{"compound": "B2 Pb1 S2 Se2", "space_group": "C2", "method": "DFT (PBEsol)", "transverse speed of sound in a polycrystal [km/s]": 2.202, "elastic Debye temperature [K]": 268.4}